| compound | symmetry | method | magnetic moment [μB/atom] |
|---|---|---|---|
| orthorhombic RuRhCo | #25 | TM | 0.64 |